Computed values

amorphous oxide with a metal composition of In:Ga:Zn = 1:4:1, O atom (neighbours Ga at 1.87 Å (which has 5 O), In at 2.06 Å (5 O), In at 2.13 Å (6 O); 2.66 Å from the defect) at an O vacancy holding one H (charge -1; as H on metal; the missing O was bonded to 2 Ga and 1 Zn; nearest metals Zn at 1.6 Å, Ga at 1.7 Å, Ga at 1.9 Å, Ga at 3.2 Å and Ga at 3.2 Å) / HSE06 on r2SCAN geometries (remark: such values missed their lab check; a learned potential made the glass; metals trap two of the electrons, and in HSE06 such forms are almost never as stable as charge +1) / quadrupole coupling C_Q of ¹⁷O: 4.95 MHz / field-gradient asymmetry η: 0.48
amorphous oxide with a metal composition of In:Ga:Zn = 3:2:1, O atom (bonded to 3 In; 1.90 Å from the defect) at interstitial H (charge +1; as a hydroxyl; nearest metals Ga at 2.4 Å, In at 2.5 Å, In at 2.8 Å, In at 2.9 Å and In at 3.0 Å) / HSE06 on r2SCAN geometries (remark: such values missed their lab check; a learned potential made the glass) / quadrupole coupling C_Q of ¹⁷O: 3.86 MHz